DFT results

Au2InAs (space group Pmn21) | TPSS | calculated E_gap 0.00 eV
CdAl4O7 (space group C2/c), uniaxially strained by +2.4% along [100], zero transverse strain | PBE0@PBE | calculated E_gap 5.44 eV